Calculated properties

a (101)-oriented trirutile MnSb<sub>2</sub>O<sub>6</sub> surface was studied in DFT-r2SCAN, where its workfunction equals 5.56 eV.